DFT results

Q: What does r²SCAN give for the Fe interstitial (Fe_i) in MoVC (P3m1, trigonal)?
A: The binding energy of an extra iron atom to the host lattice is -3.95 eV, the ΔV on adding one Fe atom is 14.7 Å^3 and the change in total magnetic moment of the cell on adding one Fe atom is 1.7 μ_B.

Q: What does r²SCAN give for interstitial Fe in Sr3W2O9 (C2/c)?
A: The binding energy of an extra iron atom to the host lattice is -3.27 eV, the ΔV on adding one Fe atom is 18.3 Å^3 and the change in total magnetic moment of the cell on adding one Fe atom is 2 μ_B.

Task: estimate the r²SCAN result for interstitial Fe in YSi3 (I4/mmm).
Answer: binding energy of an extra iron atom to the host lattice 0.56 eV, ΔV on adding one Fe atom 5.7 Å^3 and change in total magnetic moment of the cell on adding one Fe atom 0.00 μ_B